Simulation summary

- BaPd3Ge2 (P6/mmm): DFT (PBEsol) bulk modulus 104 GPa
- PdSiSe (Pca21): DFT (r2SCAN) bulk modulus 115 GPa
- Mg2Fe3GeSi2N8 (P1): DFT (r2SCAN) bulk modulus 180 GPa
- Hf3BeB5 (P-62m): DFT (PBEsol) bulk modulus 236 GPa
- NaSc2B2O2 (R-3m): DFT (r2SCAN) bulk modulus 139 GPa
- B2PN (I-42d): DFT (r2SCAN) bulk modulus 242 GPa
- LaIrPt2Si (P4mm): DFT (r2SCAN) bulk modulus 164 GPa
- V3Co2PN (Fd-3m): DFT (r2SCAN) bulk modulus 270 GPa
- LiY2Mg2AlB12 (Pnma): DFT (r2SCAN) bulk modulus 166 GPa
- NaBa4Be2Ti2B6O18Cl3 (P42nm): DFT (PBEsol) bulk modulus 53 GPa
- Na3Al3W2O12 (Ia-3d): DFT (r2SCAN) bulk modulus 118 GPa
- La2TeI2 (R-3m): r2SCAN+rVV10 bulk modulus 22 GPa